DFT results

* amorphous oxide of Ga and Zn in the atomic ratio 5:1, O atom (bonded to 3 Ga and 1 Zn; 3.38 Å from the defect) at an O vacancy (charge +2; the missing O was bonded to 2 Ga and 1 Zn; nearest metals Ga at 1.8 Å, Zn at 2.4 Å, Ga at 2.5 Å, Ga at 3.2 Å and Ga at 3.5 Å): LAK on r²SCAN geometries (remark: such values missed their lab check; a learned potential made the glass) C_Q (e²qQ/h) of ¹⁷O -2.93 MHz
* low-density non-crystalline InGaZnO₄ (mass density 5.53 g/cm³), O atom (bonded to 2 Ga and 1 Zn; 2.85 Å from the defect) at interstitial H (charge +1; as a hydroxyl; nearest metals Zn at 2.4 Å, Ga at 2.7 Å, Zn at 2.8 Å, Ga at 2.8 Å and Zn at 2.9 Å): LAK on r²SCAN geometries (remark: such values missed their lab check; a learned potential made the glass) C_Q (e²qQ/h) of ¹⁷O 5.35 MHz
* H transfer to the surface (CoH(PF₃)₄* → Co(PF₃)₄* + H*) on the Si-terminated CoSi₂(111) slab with a preadsorbed Co layer of 6.1 atoms nm⁻², 1.49 nm² cell: r²SCAN+rVV10//rev-vdW-DF2 (remark: the same calculation in rev-vdW-DF2 missed its lab check on clean surfaces' barriers; may include the slab's own magnetism; an adsorbed state may be short-lived; the barrier may be far too high, as the path may not begin at the reactant's lowest pose; the program warned about an electronic state; only an estimate, as no saddle converged) Ea from the adsorbed reactant 0.15 eV
* amorphous SiO₂ bearing 4.1 OH groups per square nanometer, F atom (in F3Nb; bonded to Nb; one of 3 alike) of the adsorbed product of the step O-H* + O-NbF4* → (O)2NbF3* + HF (earlier: NbF5 monomer binds at O-H and loses F as HF), coverage 0.69 per nm²: PBEsol ΔSCF on r²SCAN+rVV10 geometries (remark: its lab check passed, but had no case like this; one small patch, and a learned potential made the glass; the surface is metastable, as it has a lower form; the product may have lower forms) binding energy Eb of the fluorine 1s level with respect to the vacuum level of the surface without adsorbates (calibrated to one measured line) 691.00 eV
* alpha-Al₂O₃, gold interstitial, charge 0, spin 1/2, about C1 symmetry, nucleus: Al with 5 O at 1.79 to 1.95 Å, 2.28 Å from the atom with the most spin: PBEsol on HSE06 geometries (remark: this charge is never the stable one; the isotropic part lacks core polarization) isotropic component of the aluminum-27 hyperfine interaction 126 MHz, b(²⁷Al) = (A∥ − A_iso)/2 7.16 MHz
* In-doped GaSb (F-43m, 5.5×10²⁰ cm⁻³, 3.12% of Ga sites substituted), periodic array of neutral dopants, at the undoped r2SCAN+rVV10 lattice, no spin-orbit coupling: LAK on r²SCAN geometries (remark: the same calculation in HSE06 missed its lab check) computed doped-minus-undoped band gap difference using the host-like band edges 0.014 eV
* reaction Al(CH3)3* → Al(CH3)2* + CH3* on Al-terminated γ-TiAl(110) precovered with 3.7 CH3CH(CH3)O per nm², 1.37 nm² cell: harmonic transition-state theory on r²SCAN+rVV10//rev-vdW-DF2 (remark: the same calculation in rev-vdW-DF2 missed its lab check on clean surfaces' barriers; the layer rearranges into a higher form than its reference, and a lower one may exist; the search may have missed a lower arrangement of the layer; the barrier may be far too high, as the top wasn't joined to the reactant; no saddle, as the path falls straight to the products; the slab's lower magnetic state isn't used) base-10 logarithm of the per-site reverse rate constant in s⁻¹ at 300 °C and unit coverages -0.7, log10 of the unblocked reaction probability per gas-surface encounter at 300 °C (no blocking by the layer) -6.8
* β-Si3N4(0001) with 6.0 NH2 and 6.0 NH per nm², band of the N-H stretch of weakly hydrogen-bonded NH2 bonded to Hf and Si (the lower in wavenumber of 2 such; one mode per cell) at the reacting site after the step N-H* + HfI4 → N-HfI3* + HI, 1.5 nm² cell: GGA-PBEsol (remark: such values missed their lab check in r2SCAN+rVV10; the product may have lower forms) vibrational frequency in the harmonic approximation 3146 cm-1